When Ir2Ni6GeSi7 (Pm) is calculated with LAK (remark: doubtful: it includes the strain energy of another functional's geometry), the formation enthalpy is -0.4 eV atom⁻¹.

When AlCu (Pm-3m) (started as CsCl type) is calculated with SevenNet-0 (machine-learned potential), the formation enthalpy is -0.2 eV atom⁻¹. When AlCu (C2/m) is measured, the formation enthalpy is -9.5 kcal/mol (298 K).

When RbNiV₂O₇ (P2/c) is calculated with PBE+U, the formation enthalpy is -2.0 eV atom⁻¹.

We ran rSCAN on Cr2CGe MAX phase (P63/mmc) and found that its formation enthalpy is 0.0 eV atom⁻¹.

When Ta₃Te₅Se (Cm) is calculated with PET-OMat-S (machine-learned potential), the formation enthalpy is -0.3 eV atom⁻¹.

We ran WC on rock-salt hafnium nitride and found that its formation enthalpy is -1.9 eV atom⁻¹. In experiments on it, the formation enthalpy is -1.913 eV/atom (cubic).

When NaAgIn2S4 (C2/m) is calculated with GGA-PBEsol, the formation enthalpy is -0.6 eV atom⁻¹.

We ran MACE-MPA-0 (machine-learned potential) on Hf₂ZrGeO₈ (P2) and found that its formation enthalpy is -3.1 eV atom⁻¹.

When AlBP2 (P-4m2) is calculated with MACE-MPA-0 (machine-learned potential), the formation enthalpy is -0.2 eV atom⁻¹.

We ran LDA on ordered Sn₀.₂₅Si₀.₂₅Ge₀.₅ (Pmm2) (remark: doubtful: it includes the strain energy of another functional's geometry) and found that its formation enthalpy is 0.1 eV atom⁻¹.

When ordered GdGa₀.₅Al₀.₅O₃ (Cm) is calculated with GGA-PBEsol, the formation enthalpy is -3.0 eV atom⁻¹.

When Ag₅CuSn₂ (Pmm2) is calculated with PBE+D3(BJ) (remark: doubtful: it includes the strain energy of another functional's geometry), the formation enthalpy is 0.0 eV atom⁻¹.

We ran MACE-MPA-0 (machine-learned potential) on Ag₂PbGeSe₄ (I-4) and found that its formation enthalpy is -0.3 eV atom⁻¹.

When Cd₂SnZnO₄ (Pmm2) is calculated with GGA-PBE, the formation enthalpy is -1.1 eV atom⁻¹.

We ran PBE+D3(BJ) on VSSe (P-3m1) and found that its formation enthalpy is -0.8 eV atom⁻¹.

When Pb₂CrSe₂Te (P3m1) is calculated with r²SCAN (remark: doubtful: it includes the strain energy of another functional's geometry), the formation enthalpy is -0.5 eV atom⁻¹.